DFT results

Formula; Symmetry; Functional; Average electron effective mass [m_e]
TaCoSr₃O₇; Fmm2; r2SCAN+U; 0.46
ordered Rb₁.₅Li₀.₅PaTe₃; C2/m; r2SCAN+rVV10; 20.00
Zn6VO4(PO4)3; P1; r2SCAN; 11.00
NaLiReCl6; P-31c; r2SCAN; 11.00
PbRb₃Cl₅; Pnma; r2SCAN+rVV10; 2.90
VFeSe₂; P2₁/c; r2SCAN+rVV10; 1.40
C₁₃H₁₄Cl₂N₂Pb; P2₁/m; r2SCAN+rVV10; 2.10
VFeSbO₆; P4₂nm; r2SCAN+U; 8.50